Simulation summary

| compound | symmetry | functional | remark | bulk modulus [GPa] |
|---|---|---|---|---|
| Ti3Ag5 | Amm2 | EAM (force field) | - | 114 |
| Al5N4Sb | R3m | PET-MAD-S 1.6 (machine-learned potential) | doubtful: the cell is unstable against strain in DFT | 109 |
| Ge2NiCl6 | P-3 | r²SCAN+rVV10 | - | 18 |
| Nb-Mo-Ru-Pt compound Nb2Mo4RuPt | Pmmm | PET-OMat-S (machine-learned potential) | - | 235 |
| ordered Ga0.2Al0.8Sb | Cm | GGA-PBEsol | - | 53 |
| Ta2NiIrPt2Zn2 | C222 | HSE | - | 235 |
| cadmium antimonide CdSb2 | P43212 | HSE | - | 37 |
| niobium vanadium carbide NbV2C2 | R-3m | GGA-PBEsol | - | 247 |